Simulation summary

Y4O4S3 in Amm2 | r2SCAN, harmonic | lowest optical phonon at Γ (negative if imaginary) by r2SCAN: 92 cm⁻¹ | highest phonon at Γ without the LO shift by r2SCAN: 564 cm⁻¹ | lowest phonon among the waves that double the cell (negative if imaginary) by r2SCAN: 43 cm⁻¹ | most imaginary phonon (negative, or 0 if there is none) by r2SCAN: 0 cm⁻¹ | top of the phonon spectrum by r2SCAN: 613 cm⁻¹ | mean phonon frequency by r2SCAN: 284 cm⁻¹
Cs4Au in Cmmm, (110) surface | r2SCAN+rVV10 | surface energy: 0.10 J/m²
BaMg(SeO₃)₂ in P2₁/c | r2SCAN+rVV10 | hole self-trapping energy: 0.621 eV | depth of the self-trapped hole's level: 1.65 eV
TaSi in Cmcm | r²SCAN | shear modulus: 106 GPa | Young's modulus: 273 GPa
Ti₂TaO₆ in P-31m | r²SCAN | magnetic moment: 0.11 μB per atom
La₂Ni₃Zn in Fmmm | revTPSS | formation energy: -0.21 eV per atom
ZrAl3-type Pd3Tl in I4/mmm, (112) surface | r²SCAN | surface energy: 1.30 J/m²
NiIn8Ga7Sb16 in Fmm2 | r2SCAN+rVV10 | shear modulus: 22 GPa | Young's modulus: 59 GPa
Mo₃Re₂C in P4₁32 | r²SCAN | magnetic moment: 0.00 μB per atom
Ga7Sn8WF40 in P-1 | r²SCAN | density: 5.01 g/cm³ | energy above competing phases: 29 meV/atom | cohesive energy: 4.22 eV/atom
TiFe15P64 in C2 | r²SCAN | density: 4.16 g/cm³ | energy above competing phases: 53 meV/atom | cohesive energy: 3.95 eV/atom
Ba₂IrO₅ in Pnma | r²SCAN | shear modulus: 48 GPa | Young's modulus: 123 GPa
Pb3Sn in P-4m2 | r2SCAN+rVV10 (remark: with most of the surface rearranged) | share of the equilibrium shape on {001}: 1.2 %
Y₄Pt₃ in I-43d | r²SCAN | formation energy: -1.16 eV per atom
Nb₄MoSn₂Si in I4/mcm | r²SCAN | shear modulus: 87 GPa | Young's modulus: 224 GPa
AgCuF₃ in P2₁/c | r2SCAN+U+rVV10 | magnetic moment: 0.00 μB per atom